DFT results

interstitial H in a TiN(001)/m-HfO<sub>2</sub>(010)/TiN(001) stack with an excess of 3.7 O per nm², monoclinic HfO<sub>2</sub> side of interface 1, 10.9 Å from the outer electrode plane, sheet density 9.4×10¹³ cm⁻² by hybrid DFT (HSE06) (remark: one site in one model; includes a wider rearrangement of the stack; only one void was searched; not checked against measurements) -> formation energy at the electrode's Fermi level (against H2 molecules) 1.18 eV
H interstitial in a TiN(001)/amorphous ZrO<sub>2</sub>/TiN(001) stack, 8.4 Å from the electrode surface plane at interface 1, inside amorphous ZrO<sub>2</sub>, 8.6×10¹³ cm⁻² by DFT (r2SCAN) (remark: one site in one model; includes a wider rearrangement of the stack; only one void was searched; not checked against measurements) -> formation energy at the electrode's Fermi level (against H2 molecules) -0.64 eV
Si on Mo's site in a stack of amorphous Al2O3 between Mo(110) electrodes, electrode surface layer at interface 1, local coordination 3×Al + 10×Mo, areal concentration 8.9×10¹³ cm⁻² by DFT (r2SCAN) (remark: one site in one model; includes a wider rearrangement of the stack; not checked against measurements) -> formation energy at the electrode's Fermi level (against Si and bcc Mo) -0.66 eV